interstitial H near the interface of SiO2 on Si(001), 0.6 Å into the amorphous SiO2 from interface 1, bonded to 2 Si at charge +1, bonded to 1 Si at charge -1, Fermi level at the VBM of Si, against H2 molecules
functional: HISS
remark: one site in one model; its rebonding leaves an atom further out short of a bond; not checked against measurements
ΔH_f (q = 0): 1.34 eV

CHCCHCH(O)CC adsorbate on Rh(100)
functional: optB88-vdW//rev-vdW-DF2
remark: the same calculation in rev-vdW-DF2 missed its lab check
formation energy taking CH4(g), H2O(g) and H2(g) as reference states: 6.66 eV

O_i point defect near the interface of a-ZrO2 on a-Al2O3, 1.5 Å into the amorphous Al2O3 from interface 1, bonded to 1 Al + 3 Zr at charge +2, bonded to 3 Al + 1 Zr at charge -2, Fermi level at the VBM of amorphous ZrO2, against O2 molecules
functional: HISS
remark: one site in one model; the defect moves or rebonds away from this site; its depth differs with its charge; not checked against measurements
ΔH_f (q = +2): -2.64 eV
ΔH_f (q = +1): -0.65 eV

CH/Si-terminated Mo3Si(110) with an C precoverage of 11.1 nm⁻², periodic surface cell of 1.35 square nanometres
functional: optB88-vdW//rev-vdW-DF2
remark: the same calculation in rev-vdW-DF2 missed its lab check on clean surfaces; the surface itself rearranges; the layer rearranges into a lower form than its reference; an adsorbed state may be short-lived; may include a further rebuilding of the surface
energy of formation from CH4(g) and H2(g): 1.09 eV
change in adsorption energy relative to the clean surface (positive = weaker binding): -0.23 eV

AlClI3 adsorbed on the Al/Cu-terminated (001) surface of η2-CuAl, indexed with b < c < a
functional: r2SCAN+rVV10//rev-vdW-DF2
remark: the same calculation in rev-vdW-DF2 missed its lab check
E_f (vs. Al(s), HCl(g), HI(g), H2(g)): -7.22 eV

interstitial C near the interface of HfO2/SiO2 on Si(001) (model 2), 0.1 Å into the amorphous SiO2 from interface 3, the second interface of SiO2 with HfO2, bonded to 2 O + 1 Si at charge +2, bonded to 1 Hf + 1 O + 1 Si at charge -1, Fermi level at the VBM of Si, against graphite
functional: HSE06 hybrid DFT
remark: one site in one model; includes a wider rearrangement of the stack; not checked against measurements
ΔH_f (q = 0): 3.99 eV
ΔH_f (q = -1): 5.12 eV

atomic H adsorbed on Al/Co-terminated CoAl(110) precovered with 14.3 Al per nm², periodic surface cell of 0.91 square nanometres
functional: optB88-vdW//rev-vdW-DF2
remark: the same calculation in rev-vdW-DF2 missed its lab check on clean surfaces
formation energy with H2(g) as the reference state: -0.48 eV
change in adsorption energy relative to the clean surface (positive = weaker binding): 0.20 eV

a Si vacancy near the interface of nitrided SiO2 on the polar faces of 4H-SiC, 3.2 Å into the 4H-SiC from interface 1, the Si face, (0001), of 4H-SiC against nitrided SiO2, at a site bonded to 4 C, Fermi level at the VBM of 4H-SiC, against Si
functional: HSE06 hybrid DFT
remark: one site in one model; the defect moves or rebonds away from this site; its rebonding leaves an atom further out short of a bond; not checked against measurements
ΔH_f (q = +2): 4.00 eV
ΔH_f (q = +1): 5.01 eV

vacant Ga site near the interface of Al2O3 on a GaAs(001) substrate with Ga termination, 3.2 Å into the GaAs from interface 1, the upper cation-terminated (001) face of GaAs against Al2O3, at a site bonded to 4 As, Fermi level at the VBM of GaAs, against α-Ga
functional: r2SCAN meta-GGA
remark: one site in one model; not converged with the cell's size; not checked against measurements
ΔH_f (q = -2): 3.96 eV
ΔH_f (q = -3): 4.52 eV

Al vacancy near the interface of pseudomorphic Al0.25Ga0.75N on GaN(0001), 1.0 Å into the Al0.25Ga0.75N from interface 2, the N face, (000-1), of GaN against Al0.25Ga0.75N, at a site bonded to 4 N, Fermi level at the VBM of GaN, against fcc Al
functional: HISS
remark: one site in one model; the defect moves or rebonds away from this site; a hybrid's energy for a metal is a doubtful reference; not checked against measurements
ΔH_f (q = +4): 6.60 eV
ΔH_f (q = +3): 6.82 eV
ΔH_f (q = +2): 8.38 eV

atomic Al adsorbed on Al-terminated θ-CuAl2(001) precovered with 8.2 F per nm², periodic surface cell of 1.83 square nanometres
functional: RPBE//rev-vdW-DF2
remark: the same calculation in rev-vdW-DF2 missed its lab check on clean surfaces; the surface itself rearranges; may include a further rebuilding of the surface
formation energy with respect to Al(s): 0.68 eV

CH/Si-terminated NbSi2(10-12) with an Cl precoverage of 3.9 nm⁻², periodic surface cell of 1.53 square nanometres
functional: RPBE//rev-vdW-DF2
remark: the same calculation in rev-vdW-DF2 missed its lab check on clean surfaces
energy of formation from CH4(g) and H2(g): 0.95 eV
change in adsorption energy relative to the clean surface (positive = weaker binding): -0.17 eV

Si(CH3)2(N(C(CH3)(NCH3))(CH3)) adsorbed on Co(0001)
functional: optB88-vdW//rev-vdW-DF2
remark: the same calculation in rev-vdW-DF2 missed its lab check
formation energy (gas-phase reference states: CH4, NH3, SiH4, H2): 2.46 eV

SiHF2 on the Si-terminated ZrSi2(021) surface (axes c < a < b)
functional: r2SCAN+rVV10//rev-vdW-DF2
remark: the same calculation in rev-vdW-DF2 missed its lab check
formation energy taking HF(g), SiH4(g) and H2(g) as reference states: -3.61 eV

CHC(C)CH(O)CC adsorbate on Ir(100)
functional: rev-vdW-DF2
remark: this method missed its lab check
formation energy taking CH4(g), H2O(g) and H2(g) as reference states: 8.14 eV

hydrogen interstitial (H_i) in amorphous In-La oxide with In:La = 5:1, mean over 5 sites with 3 In around the hydroxyl's O, Fermi level at the conduction band minimum, against ½H2
functional: HSE06 hybrid DFT
remark: a learned potential made the glass; not checked against measurements
charged-state formation energy (q = +1): -0.83 eV

interstitial H near the interface of Al2O3 on Si(001), 0.8 Å into the amorphous Al2O3 from interface 2, the lower (001) face of Si against Al2O3, bonded to 1 O at charge +1, bonded to 1 Si at charge -1, Fermi level at the VBM of Si, against H2 molecules
functional: HISS
remark: one site in one model; not checked against measurements
ΔH_f (q = +1): -0.09 eV

CH3CH2C adsorbed on Al-terminated Ni2Al3(10-11)
functional: rev-vdW-DF2
remark: this method missed its lab check
energy of formation from CH4(g) and H2(g): 1.47 eV

PF on Co/Si-terminated CoSi2(110)
functional: rev-vdW-DF2
remark: this method missed its lab check
formation energy taking HF(g), PH3(g) and H2(g) as reference states: -1.03 eV

oxygen interstitial (O_i) in amorphous In-Zn oxide with In:Zn = 1:1, site in which it sits as a peroxide ion with charge 0, one O having Zn neighbours at 1.96, 2.09 Å and the other Zn at 2.06 Å plus In at 2.13 Å, Fermi level at E_CBM, μ_O = ½E_tot(O2)
functional: HSE06 (relaxed in HSE06)
remark: a learned potential made the glass; not checked against measurements, and a related check on crystals missed; one site in one model
charged-state formation energy (q = 0): 0.91 eV
charged-state formation energy (q = -1): 0.80 eV
charged-state formation energy (q = -2): -0.10 eV

F interstitial in 1:3:2 (In:Ga:Zn) amorphous In-Ga-Zn oxide, site where it relaxes to a fluoride ion in charge state -1, F coordinated to two Ga atoms at 1.97 and 2.20 Å, E_F at the CBM, relative to ½F2
functional: HSE06 (relaxed in HSE06)
remark: a learned potential made the glass; not checked against measurements; one site in one model
charged-state formation energy (q = -1): -3.19 eV

CCHCHCHCCHCHC adsorbed on Pt(111)
functional: r2SCAN+rVV10//rev-vdW-DF2
remark: the same calculation in rev-vdW-DF2 missed its lab check
energy of formation from CH4(g) and H2(g): 9.02 eV

H(ads) on tetragonal WSi2(112) with Si termination and 4.8 Cl(ads) per nm² already present, periodic surface cell of 1.24 square nanometres
functional: optB88-vdW//rev-vdW-DF2
remark: the same calculation in rev-vdW-DF2 missed its lab check on clean surfaces
formation energy with H2(g) as the reference state: -0.21 eV
change in adsorption energy relative to the clean surface (positive = weaker binding): 0.37 eV

Mo(ads) on Mo(321) (O precoverage: 16.2 atoms per nm²), periodic surface cell of 1.11 square nanometres
functional: r2SCAN+rVV10//rev-vdW-DF2
remark: the same calculation in rev-vdW-DF2 missed its lab check on clean surfaces
formation energy with respect to Mo(s): 1.06 eV
change in adsorption energy relative to the clean surface (positive = weaker binding): 0.48 eV

CH adsorbed on the Si-terminated NiSi2(111) surface precovered with 15.6 Si atoms/nm², periodic surface cell of 1.15 square nanometres
functional: rev-vdW-DF2
remark: this method missed its lab check on clean surfaces; the surface itself rearranges; an adsorbed state may be short-lived
energy of formation from CH4(g) and H2(g): 1.99 eV
change in adsorption energy relative to the clean surface (positive = weaker binding): 0.13 eV

interstitial H near the interface of Si3N4 on Si(111), 0.6 Å into the amorphous Si3N4 from interface 1, bonded to 1 N at charge +1, bonded to 1 Si at charge -1, Fermi level at the VBM of Si, against H2 molecules
functional: r2SCAN meta-GGA
remark: one site in one model; not checked against measurements
ΔH_f (q = +1): -0.08 eV
ΔH_f (q = -1): 1.47 eV

interstitial H near the HfO2/GaN(0001) interface, 0.1 Å into the GaN from interface 2, the N face, (000-1), of GaN against HfO2, bonded to 1 N at charge +1, bonded to 2 Hf at charge -1, Fermi level at the VBM of GaN, against H2 molecules
functional: HSE06 hybrid DFT
remark: one site in one model; not checked against measurements
ΔH_f (q = +1): -2.68 eV
ΔH_f (q = -1): 3.15 eV

oxygen interstitial (O_i) in amorphous In-Ga oxide with In:Ga = 2:1, where the defect of charge 0 is a peroxide species, first O coordinated to Ga at 1.92 Å and In at 2.18 Å, second to In at 2.15 and 2.26 Å, E_F at the bottom of the conduction band, with respect to 1/2 O2
functional: HSE06 (relaxed in HSE06)
remark: a learned potential made the glass; not checked against measurements, and a related check on crystals missed; one site in one model
charged-state formation energy (q = 0): 0.88 eV
charged-state formation energy (q = -1): 0.53 eV
charged-state formation energy (q = -2): -0.76 eV

fluorine incorporated in place of oxygen in an amorphous oxide of In, Ga and Zn in the atomic ratio 1:4:1, average over sites, Fermi energy at the conduction band bottom, with respect to ½F2 and ½O2
functional: HISS
remark: a learned potential made the glass; not checked against measurements
charged-state formation energy (q = +1): -0.06 eV

W_Hf substitutional defect near the interface of amorphous HfO2 on 1L WSe2, 1.8 Å into the amorphous HfO2 from interface 1, at a site bonded to 5 O, Fermi level at the VBM of monolayer WSe2, against bcc W and hcp Hf
functional: HSE06+D3(BJ)
remark: one site in one model; includes a wider rearrangement of the stack; not converged with the cell's size; a hybrid's energy for a metal is a doubtful reference; not checked against measurements
ΔH_f (q = -1): 7.92 eV
ΔH_f (q = -2): 9.67 eV

Ru(ads) on Ru(10-15) (O precoverage: 11.8 atoms per nm²), periodic surface cell of 1.35 square nanometres
functional: r2SCAN+rVV10//rev-vdW-DF2
remark: the same calculation in rev-vdW-DF2 missed its lab check on clean surfaces; the layer rearranges into a higher form than its reference, and a lower one may exist; the search may have missed a lower arrangement of the layer
formation energy with respect to Ru(s): -0.04 eV
change in adsorption energy relative to the clean surface (positive = weaker binding): -0.45 eV

fluorine interstitial (F_i) in amorphous Ga-Zn oxide with Ga:Zn = 2:1, site where it relaxes to a fluoride ion in the -1 charge state, F coordinated to Ga (1.92 Å) and Zn (2.09 Å), Fermi level at the CBM, relative to ½F2
functional: r2SCAN meta-GGA
remark: a learned potential made the glass; not checked against measurements; one site in one model
charged-state formation energy (q = -1): -3.68 eV